Simulation summary

* reaction Ru(CH2CHCHCH2)(PhEt)* → Ru(PhEt)* + CH2CHCHCH2* on Ru(0001), PhEt: ethylbenzene: rev-vdW-DF2 (remark: DFT didn't follow the whole path) length of the breaking Ru-C bond in the transition state 3.28 Å, ν‡ (magnitude of the imaginary frequency, fixed slab) 63 1/cm, net QTAIM charge on the adsorbate in the transition state -0.85 e, ZPE difference between transition state and initial state -0.10 eV